Computed values

r2SCAN predicts that Pd3ScS4 [Pm-3n] has a V<sub>zz</sub>(Sc) of 0.00 ×10²¹ V/m², a V<sub>zz</sub>(S) of -7.10 ×10²¹ V/m², an asymmetry parameter of the electric field gradient at S of 0.00, a S quadrupolar coupling magnitude of 11.9 MHz and a highest S NQR frequency of 5.96 MHz.

r2SCAN predicts that Sr2Pd3GaAl4 [P-4m2] has a V<sub>zz</sub>(Sr) of 2.36 ×10²¹ V/m², an asymmetry parameter of the electric field gradient at Sr of 0.61, a Sr quadrupolar coupling magnitude of 17.4 MHz, a highest Sr NQR frequency of 2.81 MHz, a V<sub>zz</sub>(Ga) of -5.56 ×10²¹ V/m² and an asymmetry parameter of the electric field gradient at Ga of 0.00.

r2SCAN+rVV10 predicts that the cesium silver selenide Cs<sub>2</sub>Ag<sub>2</sub>Se<sub>3</sub> [C2/c] has a V<sub>zz</sub>(Cs) of 5.94 ×10²¹ V/m², an asymmetry parameter of the electric field gradient at Cs of 0.29, a Cs quadrupolar coupling magnitude of 0.492 MHz, a highest Cs NQR frequency of 0.105 MHz, a V<sub>zz</sub>(Ag) of -17.9 ×10²¹ V/m² and an asymmetry parameter of the electric field gradient at Ag of 0.50.

r2SCAN predicts that ordered YbIn<sub>1.5</sub>Ga<sub>0.5</sub> [P3m1] has a V<sub>zz</sub>(Ga) of 1.91 ×10²¹ V/m², an asymmetry parameter of the electric field gradient at Ga of 0.00, a Ga quadrupolar coupling magnitude of 7.88 MHz and a highest Ga NQR frequency of 3.94 MHz.

r2SCAN predicts that the hafnium rhodium arsenide HfRh<sub>5</sub>As [P4/mmm] has a V<sub>zz</sub>(Hf) of -5.26 ×10²¹ V/m², an asymmetry parameter of the electric field gradient at Hf of 0.00, a Hf quadrupolar coupling magnitude of 428 MHz, a highest Hf NQR frequency of 91.8 MHz, a V<sub>zz</sub>(As) of 5.07 ×10²¹ V/m² and an asymmetry parameter of the electric field gradient at As of 0.00.

r2SCAN predicts that HfRbCsO3 [C2/c, no. 15] has a V<sub>zz</sub>(Cs) of -10.7 ×10²¹ V/m², an asymmetry parameter of the electric field gradient at Cs of 0.81, a Cs quadrupolar coupling magnitude of 0.886 MHz, a highest Cs NQR frequency of 0.177 MHz, a V<sub>zz</sub>(Rb) of 5.46 ×10²¹ V/m² and an asymmetry parameter of the electric field gradient at Rb of 0.85.

r2SCAN gives the barium zinc oxide BaZn<sub>2</sub>O<sub>3</sub> [Immm] a V<sub>zz</sub>(Ba) of 7.44 ×10²¹ V/m², an asymmetry parameter of the electric field gradient at Ba of 0.31, a Ba quadrupolar coupling magnitude of 42.4 MHz, a highest Ba NQR frequency of 21.6 MHz, a V<sub>zz</sub>(Zn) of 1.45 ×10²¹ V/m² and an asymmetry parameter of the electric field gradient at Zn of 0.04.

r2SCAN gives LaNiRh [P-6m2] a V<sub>zz</sub>(La) of -9.32 ×10²¹ V/m², an asymmetry parameter of the electric field gradient at La of 0.00, a La quadrupolar coupling magnitude of 46.4 MHz, a highest La NQR frequency of 9.95 MHz, a V<sub>zz</sub>(Ni) of -4.28 ×10²¹ V/m² and an asymmetry parameter of the electric field gradient at Ni of 0.00.

r2SCAN predicts that MgTiAl<sub>2</sub> intermetallic [P4/mmm] has a V<sub>zz</sub>(Mg) of 0.99 ×10²¹ V/m², an asymmetry parameter of the electric field gradient at Mg of 0.00, a Mg quadrupolar coupling magnitude of 4.78 MHz, a highest Mg NQR frequency of 1.43 MHz, a V<sub>zz</sub>(Ti) of 0.25 ×10²¹ V/m² and an asymmetry parameter of the electric field gradient at Ti of 0.00.

r2SCAN predicts that Fe<sub>3</sub>NiPd<sub>12</sub> intermetallic [P4/mmm] has a V<sub>zz</sub>(Ni) of 6.40 ×10²¹ V/m², an asymmetry parameter of the electric field gradient at Ni of 0.00, a Ni quadrupolar coupling magnitude of 25.1 MHz and a highest Ni NQR frequency of 12.5 MHz.

r2SCAN gives Ba<sub>3</sub>MgSn<sub>2</sub> intermetallic [Ibam] a V<sub>zz</sub>(Mg) of 0.22 ×10²¹ V/m², an asymmetry parameter of the electric field gradient at Mg of 0.02, a Mg quadrupolar coupling magnitude of 1.04 MHz, a highest Mg NQR frequency of 0.311 MHz, a V<sub>zz</sub>(Sn) of 10.3 ×10²¹ V/m² and an asymmetry parameter of the electric field gradient at Sn of 0.75.

r2SCAN predicts that the palladium bismuth antimonide Pd<sub>7</sub>BiSb<sub>2</sub> [I4/mmm] has a V<sub>zz</sub>(Bi) of 9.04 ×10²¹ V/m², an asymmetry parameter of the electric field gradient at Bi of 0.00, a Bi quadrupolar coupling magnitude of 92.2 MHz, a highest Bi NQR frequency of 15.4 MHz, a V<sub>zz</sub>(Sb) of -5.16 ×10²¹ V/m² and an asymmetry parameter of the electric field gradient at Sb of 0.00.

r2SCAN+rVV10 predicts that HfCuRbTe<sub>2</sub>Se [Cmcm] has a V<sub>zz</sub>(Te) of -6.39 ×10²¹ V/m², an asymmetry parameter of the electric field gradient at Te of 0.91, a V<sub>zz</sub>(Se) of -5.24 ×10²¹ V/m² and an asymmetry parameter of the electric field gradient at Se of 0.45.

r2SCAN predicts that LaFe6Al6 [Immm] has a V<sub>zz</sub>(La) of -10.8 ×10²¹ V/m², an asymmetry parameter of the electric field gradient at La of 0.79, a La quadrupolar coupling magnitude of 53.9 MHz and a highest La NQR frequency of 10.8 MHz.

r2SCAN gives Rh<sub>4</sub>CuAl<sub>3</sub> intermetallic [R-3m] a V<sub>zz</sub>(Cu) of -0.45 ×10²¹ V/m², an asymmetry parameter of the electric field gradient at Cu of 0.00, a Cu quadrupolar coupling magnitude of 2.38 MHz and a highest Cu NQR frequency of 1.19 MHz.

r2SCAN gives the calcium iridium boride CaIr<sub>12</sub>B<sub>6</sub> [R-3m] a V<sub>zz</sub>(Ca) of -2.31 ×10²¹ V/m², an asymmetry parameter of the electric field gradient at Ca of 0.00, a Ca quadrupolar coupling magnitude of 2.28 MHz, a highest Ca NQR frequency of 0.488 MHz, a V<sub>zz</sub>(B) of -0.59 ×10²¹ V/m² and an asymmetry parameter of the electric field gradient at B of 0.85.